Formula & Space group & System & Method & Remark & Work function [eV] \\
\hline
scandium oxyiodide & - & point defect N_{O} (site 2 of 2) in a sheet, 1 out of 8 & SCAN+rVV10 & doubtful & 6.28 \\
(100)-oriented Zr2TiN surface & Immm, orthorhombic & film thickness 4.9 Å & DFT-LDA & - & 3.18 \\
(101)-oriented manganese aluminum surface & P4/mmm, tetragonal & film thickness 10.7 Å & HISS & doubtful & 4.63 \\
LaPtPdIn & P-6m2 & (11-20) surface, 11.5 Å film & HSE03 & - & 3.50 \\
(001)-oriented HfTaC2 surface & P4/nmm, tetragonal & film thickness 9.0 Å & HSE06 hybrid DFT & - & 3.27 \\
(10-10)-oriented Sr2Ni3 surface & P-3m1, trigonal & film thickness 3.5 Å & HSE06 hybrid DFT & doubtful & 3.08 \\
Hf2IrSi2 & P4/mbm & (100) surface, 12.4 Å film & optPBE-vdW & - & 4.12 \\
BaRu2As2 & - & (101)-oriented film, ~8 Å thick, indexed on the ordered crystal's axes, outermost As replaced by Bi & DFT-LDA & - & 4.39 \\